Simulation summary

* (110) InCuRhZr surface (F-43m), 11.3 Å thin film: MS-PBEl calculated bandgap 0.0 eV
* BiSc2Se (R-3m): HSE06 hybrid DFT calculated bandgap 0.0 eV
* ZnCu2Sr2 (Immm): HSE06 hybrid DFT calculated bandgap 0.0 eV
* WMoS3Se (Pmn21): vdW-DF3-opt1 calculated bandgap 0.9 eV
* (11-20) ZnCuLa2Si2 surface (P-6m2), 8.3 Å thin film: HSE06 hybrid DFT calculated bandgap 0.0 eV
* (001) ZrCu4S4 surface (I-42m), 21.4 Å thin film: HSE06 hybrid DFT calculated bandgap 2.4 eV
* (101) PtTl2Cl4Br2 surface (I4/mmm), 22.8 Å thin film: r2SCAN meta-GGA calculated bandgap 1.6 eV
* Sr2NH (strontium nitride hydride) (R-3m), (10-10) surface, 5.4 Å thin film: sX-LDA calculated bandgap 0.3 eV
* Ta5Cr (Cmmm), (100) surface, 9.2 Å film: HISS+SOC calculated bandgap 0.0 eV
* Ta2NbW3 (Cmmm), (010) surface, 6.8 Å film: HSE06 hybrid DFT calculated bandgap 0.0 eV
* Ni2VTa5 (P-4m2): DFT (PBEsol) calculated bandgap 0.0 eV
* ZnPt6La2, (0001)-oriented film, ≈12-Å-thick layer, indices in the ordered crystal's lattice basis: mBEEF calculated bandgap 0.0 eV
* (010) Sr4BaO5 surface (C2/m), 7.3 Å thin film: r2SCAN meta-GGA calculated bandgap 2.2 eV
* SbPTe3 (C2/m): HSE06+D3(BJ) (remark: doubtful) calculated bandgap 0.2 eV
* (110) ZnPdRhFe surface (F-43m), 6.3 Å thin film: r2SCAN+rVV10 calculated bandgap 0.0 eV
* (010) CdPb3SeTe3 surface (Cm), 6.6 Å thin film: DFT (PBEsol) calculated bandgap 0.3 eV